First-principles data

monoclinic SrMgAgAuZn (#5) | r²SCAN (remark: doubtful: it includes the strain energy of another functional's geometry) | mixing enthalpy with respect to Imm2 SrMgAg2Zn and Imm2 SrMgAu2Zn -30 meV/atom